Formula & Symmetry & System & Functional & Remark & Result \\
\hline
Al2O3 on In-terminated InP(001) & - & Al atom (bonded to 6 O at 1.84 to 2.00 Å; 2.1 Å into the amorphous Al2O3 from the interface) in a stack & r²SCAN ΔSCF on HSE06 geometries & atoms' shifts narrowly missed their lab check; one small model of the interface; the frozen core made Al's shifts 12% off in test molecules & core-level Al 2p binding-energy shift (relative to the mean line inside the amorphous Al2O3) -0.01 eV \\
wurtzite AlN & P63mc & Ge on N's site, charge -1, atom: Al with 3 N at 1.89 to 1.90 Å and 1 Ge at 2.20 Å, 2.2 Å from the defect & r²SCAN ΔSCF & such values missed their lab check, which had only other elements & core-level Al 2p binding-energy shift (relative to the perfect crystal) -1.46 eV; initial-state part of the Al 2p shift (relative to the perfect crystal) -1.07 eV; final-state (screening) part of the Al 2p shift (relative to the perfect crystal) -0.39 eV \\